{"compound": "OH-covered Cu2O(100) (5.6 bridging OH per nm²), a model for native Cu oxide", "system": "reaction Hf(NMe2)4 → Hf(NMe2)3* + NMe2* (Hf(NMe2)4 = tetrakis(dimethylamido)hafnium) at a full inhibitor layer of ethanol (bound by EtOH + OH* → C2H5O* + H2O; 5.6 per nm²), less one molecule per cell,, cell footprint 1.43 nm², gas pressure set to 10 Pa", "method": "transition-state theory on HSE06-D3(BJ)//r2SCAN+rVV10", "remark": "not checked against measurements; an unconfirmed saddle; other bonds change too; the product can fall back, so it assumes a further step that takes 1 s; with estimated vibrations", "log10 of the net rate per site in s⁻¹ at 150 °C, for this reaction in the absence of competing ones": -29.5, "log10 of the net rate per site in s⁻¹ at 250 °C, for this reaction in the absence of competing ones": -27.6, "log10 of the net rate per site in s⁻¹ at 350 °C, for this reaction in the absence of competing ones": -26.3}
{"compound": "clean Cu(111)", "system": "reaction Mo(NMe2)4 → Mo(NMe2)3* + NMe2* (Mo(NMe2)4 = tetrakis(dimethylamido)molybdenum), cell footprint 0.88 nm², gas pressure set to 10 Pa", "method": "transition-state theory on r2SCAN+rVV10", "remark": "this method missed its lab check on sticking probabilities; crowded by its periodic images; the product can fall back, so it assumes a further step that takes 1 s; the saddle may be that of another motion", "log10 of the net rate per site in s⁻¹ at 150 °C, for this reaction in the absence of competing ones": 2.7, "log10 of the net rate per site in s⁻¹ at 250 °C, for this reaction in the absence of competing ones": 1.9, "log10 of the net rate per site in s⁻¹ at 350 °C, for this reaction in the absence of competing ones": -0.9, "log10 of the net rate per site in s⁻¹ at 450 °C, for this reaction in the absence of competing ones": -2.9}
{"compound": "amorphous SiO2 with 4.1 OH/nm²", "system": "reaction O-H* + Ru(EtCp)2 → O-Ru(EtCp)* + EtCpH (Ru(EtCp)2 = bis(ethylcyclopentadienyl)ruthenium) at a full inhibitor layer of 1,2,4-triazole (bound by triazole + OH* → C2H2N3* + H2O; 3.4 per nm²), less one molecule per cell,, cell footprint 1.45 nm², gas pressure set to 10 Pa", "method": "transition-state theory on rev-vdW-DF2//r2SCAN+rVV10", "remark": "not checked against measurements; one patch of a glass that a learned potential made; the slab has a lower form; with estimated vibrations", "log10 of the net rate per site in s⁻¹ at 150 °C, for this reaction in the absence of competing ones": -20.3, "log10 of the net rate per site in s⁻¹ at 250 °C, for this reaction in the absence of competing ones": -17.1, "log10 of the net rate per site in s⁻¹ at 350 °C, for this reaction in the absence of competing ones": -14.8}
{"compound": "amorphous HfO2 with 6.7 OH/nm²", "system": "reaction Hf(NMe2)4 → HfC8H24N4(H)* (in which the surface's O-H bond parts, with what it took from the surface in brackets; Hf(NMe2)4 = tetrakis(dimethylamido)hafnium) at a full inhibitor layer of chlorotrimethylsilane (bound by SiMe3Cl + H* → SiC3H9* + HCl; 2.5 per nm²), cell footprint 1.19 nm², gas pressure set to 10 Pa", "method": "transition-state theory on optB88-vdW//r2SCAN+rVV10", "remark": "not checked against measurements; a product has no bond to the surface, and might desorb; one patch of a glass that a learned potential made; the product can fall back, so it assumes a further step that takes 1 s; with estimated vibrations", "log10 of the net rate per site in s⁻¹ at 150 °C, for this reaction in the absence of competing ones": -10.8, "log10 of the net rate per site in s⁻¹ at 250 °C, for this reaction in the absence of competing ones": -12.7, "log10 of the net rate per site in s⁻¹ at 350 °C, for this reaction in the absence of competing ones": -14.0}
{"compound": "clean Ru(0001)", "system": "reaction HfCp2Cl2 → Hf(C5H5)2Cl* + Cl* (HfCp2Cl2 = dichlorobis(cyclopentadienyl)hafnium) at a full inhibitor layer of (dimethylamino)trimethylsilane (bound by SiMe3(NMe2) → SiC5H14N* + ½ H2; 1.9 per nm²), cell footprint 1.57 nm², gas pressure set to 10 Pa", "method": "transition-state theory on r2SCAN+rVV10", "remark": "not checked against measurements; a product has no bond to the surface, and might desorb; an unconfirmed saddle; other bonds change too; the inhibitors move aside, over an unknown barrier; the product can fall back, so it assumes a further step that takes 1 s; with estimated vibrations", "log10 of the net rate per site in s⁻¹ at 150 °C, for this reaction in the absence of competing ones": -10.7, "log10 of the net rate per site in s⁻¹ at 250 °C, for this reaction in the absence of competing ones": -11.4, "log10 of the net rate per site in s⁻¹ at 350 °C, for this reaction in the absence of competing ones": -11.9}
{"compound": "NH2/NH-terminated amorphous Si3N4 (4.3 NH2/nm², 4.3 NH/nm²)", "system": "reaction N-H* + RuCp2 → N-Ru(C5H5)* + CpH (RuCp2 = bis(cyclopentadienyl)ruthenium) at a full inhibitor layer of acetic acid (bound by AcOH + NH2* → C2H3O2* + NH3; 4.3 per nm²), cell footprint 1.16 nm², gas pressure set to 10 Pa", "method": "transition-state theory on HSE06-D3(BJ)//r2SCAN+rVV10", "remark": "not checked against measurements; its edge-sharing tetrahedra may be unusually reactive; one patch of a glass that a learned potential made; the slab has a lower form; with estimated vibrations", "log10 of the net rate per site in s⁻¹ at 150 °C, for this reaction in the absence of competing ones": -33.6, "log10 of the net rate per site in s⁻¹ at 250 °C, for this reaction in the absence of competing ones": -27.3, "log10 of the net rate per site in s⁻¹ at 350 °C, for this reaction in the absence of competing ones": -23.0}
{"compound": "Si(100)-(2×1), with one H on each dimer atom", "system": "reaction Si-H* + Ru(cymene)(chd) → Si-Ru(cymene)(chd·H)* (Ru(cymene)(chd) = (1,3-cyclohexadiene)(p-cymene)ruthenium), 1.18 nm² cell, gas at 10 Pa", "method": "transition-state theory on rev-vdW-DF2//r2SCAN+rVV10", "remark": "this method missed its lab check on sticking probabilities; a lower path may exist; crowded by its periodic images; the path runs on past a lower product; the product can fall back, so it assumes a further step that takes 1 s; the saddle covers only part of the step; with estimated vibrations", "log10 of the net rate per site in s⁻¹ at 150 °C, for this reaction in the absence of competing ones": -10.0, "log10 of the net rate per site in s⁻¹ at 250 °C, for this reaction in the absence of competing ones": -8.6, "log10 of the net rate per site in s⁻¹ at 350 °C, for this reaction in the absence of competing ones": -9.2, "log10 of the net rate per site in s⁻¹ at 450 °C, for this reaction in the absence of competing ones": -9.9}
{"compound": "amorphous Al2O3 with 7.2 OH/nm²", "system": "reaction O-H* + Ru(tmm)(CO)3 → O-Ru(CO)3(tmm·H)* (Ru(tmm)(CO)3 = tricarbonyl(trimethylenemethane)ruthenium) at a full inhibitor layer of (dimethylamino)trimethylsilane (bound by SiMe3(NMe2) + H* → SiC3H9* + C2H7N; 2.7 per nm²), cell footprint 1.11 nm², gas pressure set to 10 Pa", "method": "transition-state theory on r2SCAN+rVV10", "remark": "not checked against measurements; one patch of a glass that a learned potential made; the product can fall back, so it assumes a further step that takes 1 s; the slab has a lower form; with estimated vibrations", "log10 of the net rate per site in s⁻¹ at 150 °C, for this reaction in the absence of competing ones": -28.9, "log10 of the net rate per site in s⁻¹ at 250 °C, for this reaction in the absence of competing ones": -26.1, "log10 of the net rate per site in s⁻¹ at 350 °C, for this reaction in the absence of competing ones": -24.2}
{"compound": "bare W(110)", "system": "reaction [C6H4N3]H* + HfCl4 → [C6H4N3]HfCl3* + HCl at a full inhibitor layer of benzotriazole (bound by benzotriazole → C6H5N3*; 2.0 per nm²), 1.48 nm² cell, gas at 10 Pa", "method": "transition-state theory on rev-vdW-DF2//r2SCAN+rVV10", "remark": "not checked against measurements; an unconfirmed saddle; with estimated vibrations", "log10 of the net rate per site in s⁻¹ at 150 °C, for this reaction in the absence of competing ones": -4.8, "log10 of the net rate per site in s⁻¹ at 250 °C, for this reaction in the absence of competing ones": -4.1, "log10 of the net rate per site in s⁻¹ at 350 °C, for this reaction in the absence of competing ones": -3.7}
{"compound": "clean TiN(100) surface", "system": "reaction PhSH → SPh* + H* (by S-H scission, on the surface's metal atoms; PhSH = benzenethiol), cell footprint 1.16 nm², gas pressure set to 10 Pa", "method": "transition-state theory on rev-vdW-DF2//r2SCAN+rVV10", "remark": "this method missed its lab check on sticking probabilities; a structure isn't fully relaxed; assumes that the H is carried off; with estimated vibrations", "log10 of the net rate per site in s⁻¹ at 150 °C, for this reaction in the absence of competing ones": 4.4, "log10 of the net rate per site in s⁻¹ at 250 °C, for this reaction in the absence of competing ones": 4.3, "log10 of the net rate per site in s⁻¹ at 350 °C, for this reaction in the absence of competing ones": 4.2, "log10 of the net rate per site in s⁻¹ at 450 °C, for this reaction in the absence of competing ones": 3.9}
{"compound": "wurtzite CoO(0001) with 5.7 bridging OH per nm² (a model of native cobalt oxide)", "system": "reaction Ru(EtCp)2 → C14H17Ru* + H* (by C-H scission; Ru(EtCp)2 = bis(ethylcyclopentadienyl)ruthenium) at a full inhibitor layer of butanethiol (bound by BuSH + OH* → C4H9S* + H2O; 5.7 per nm²), cell footprint 1.40 nm², gas pressure set to 10 Pa", "method": "transition-state theory on optB88-vdW//r2SCAN+rVV10", "remark": "not checked against measurements; from a constrained structure, not a true saddle; the final products' energy is unknown; this method nearly closes the oxide's gap; with estimated vibrations", "log10 of the net rate per site in s⁻¹ at 150 °C, for this reaction in the absence of competing ones": -73.0, "log10 of the net rate per site in s⁻¹ at 250 °C, for this reaction in the absence of competing ones": -59.3, "log10 of the net rate per site in s⁻¹ at 350 °C, for this reaction in the absence of competing ones": -49.9}
{"compound": "clean Mo(110)", "system": "reaction MoCl5 → MoCl4* + Cl* at a full inhibitor layer of benzenethiol (bound by PhSH → C6H5* + S* + ½ H2; 2.0 per nm²), less one molecule per cell,, cell footprint 1.54 nm², gas pressure set to 10 Pa", "method": "transition-state theory on optB88-vdW//r2SCAN+rVV10", "remark": "not checked against measurements; from a constrained structure, not a true saddle; other bonds change too; the product can fall back, so it assumes a further step that takes 1 s; with estimated vibrations", "log10 of the net rate per site in s⁻¹ at 250 °C, for this reaction in the absence of competing ones": 3.1, "log10 of the net rate per site in s⁻¹ at 400 °C, for this reaction in the absence of competing ones": 2.5, "log10 of the net rate per site in s⁻¹ at 550 °C, for this reaction in the absence of competing ones": 2.0}
{"compound": "amorphous Ta2O5 with 4.7 OH/nm²", "system": "reaction SiMe2(NMe2)2 → SiMe2(NMe2)* + NMe2* (SiMe2(NMe2)2 = bis(dimethylamino)dimethylsilane), cell footprint 1.27 nm², gas pressure set to 10 Pa", "method": "transition-state theory on rev-vdW-DF2//r2SCAN+rVV10", "remark": "this method missed its lab check on sticking probabilities; one patch of a glass that a learned potential made; the product can fall back, so it assumes a further step that takes 1 s; the slab has a lower form; with estimated vibrations", "log10 of the net rate per site in s⁻¹ at 150 °C, for this reaction in the absence of competing ones": -1.0, "log10 of the net rate per site in s⁻¹ at 250 °C, for this reaction in the absence of competing ones": -3.4, "log10 of the net rate per site in s⁻¹ at 350 °C, for this reaction in the absence of competing ones": -5.2, "log10 of the net rate per site in s⁻¹ at 450 °C, for this reaction in the absence of competing ones": -6.5}
{"compound": "buckled-dimer p(2×2) phase of the clean Si0.5Ge0.5 (100) face", "system": "reaction SiHCl3 → SiHCl2* + Cl*, cell footprint 1.22 nm², gas pressure set to 10 Pa", "method": "transition-state theory on HSE06-D3(BJ)//r2SCAN+rVV10", "remark": "r2SCAN+rVV10 missed its lab check on sticking probabilities; a lower path may exist; one random arrangement of the alloy", "log10 of the net rate per site in s⁻¹ at 150 °C, for this reaction in the absence of competing ones": 2.7, "log10 of the net rate per site in s⁻¹ at 250 °C, for this reaction in the absence of competing ones": 2.1, "log10 of the net rate per site in s⁻¹ at 350 °C, for this reaction in the absence of competing ones": 1.8, "log10 of the net rate per site in s⁻¹ at 450 °C, for this reaction in the absence of competing ones": 1.6}